| compound | theory | remark | result |
|---|---|---|---|
| P-4m2 CdZnTe2(100) [zincblende (110)] on Ibam Ba2ZnAs2(010) | r2SCAN+rVV10 | - | work of interfacial separation 0.506 J/m2; d_min (film–substrate) 2.77 Å; potential step due to the interface dipole 1.81 eV |
| Na(100) contact on Pb2ZrTiO6(110) [perovskite (100)] | r2SCAN+rVV10 with HSE06 band edges | this method failed a lab check: a barrier's change between two metals on one substrate | barrier height ΦBp 3.41 eV |
| Ta(111) contact to ML Bi2Se3 | r2SCAN+rVV10 with HSE06 band edges | the sheet didn't stay whole; this method failed a lab check: a barrier's change between two contacts, against spectra | barrier height ΦBp 1.23 eV |
| amorphous Ta0.6Al0.4O2.1 on 4H-SiC | DFT (r2SCAN) | a learned potential made the glass | mass density of the insulator 5.59 g/cc; high-frequency dielectric constant of the insulator 3.30 |
| TiAl/AlGaSb2(001) | r2SCAN with HSE06 band edges | this method failed a lab check: a barrier's change between two contacts on one III–V crystal; this method failed a lab check: a barrier's change between two nitrides or other such compounds on Si or Ge | barrier height ΦBn 0.456 eV; barrier height ΦBp 0.392 eV |
| TaB(010)/Cu(110), fit 4 | r2SCAN+rVV10 | - | work of interfacial separation 4.38 J/m2; d_min (film–substrate) 2.10 Å; contact potential difference -0.487 eV |
| interface of KTaO3 with SrSnO3 grown on KTaO3(001) | a dielectric-dependent hybrid with spin–orbit coupling | - | ΔEv (KTaO3 relative to SrSnO3) 0.433 eV; calculated band gap of KTaO3 3.77 eV; calculated band gap of SrSnO3 4.53 eV |
| Pnma YF3(010) on Cmce P(010) | r2SCAN+rVV10 | - | work of interfacial separation 0.268 J/m2; d_min (film–substrate) 3.01 Å; potential step due to the interface dipole 0.0172 eV |